With PBEsol ΔSCF on r2SCAN+rVV10 geometries, we obtain for a surface Zr atom (bonded to 6 O, and to O of the adsorbate; 1.3 Å below the adsorbate-free surface's top heavy atom) beside the adsorbed product of the step O-Zr(NMe2)3* + H2O → O-Zr(NMe2)2(OH)* + HNMe2 (earlier: Zr(NMe2)4 binds at O-H and loses NMe2 as HNMe2) on hydroxylated monoclinic ZrO2(-111), with 4.5 bridging OH per nm² (coverage 0.75 per nm²) (remark: its lab check passed, but had no case like this; its calibration, in a metal, may not carry over; the product may have lower forms; less sure for a transition metal in a compound) a Zr 3d5/2 binding energy (referenced to the vacuum level of the adsorbate-free surface, calibrated to one measured line) of 186.04 eV.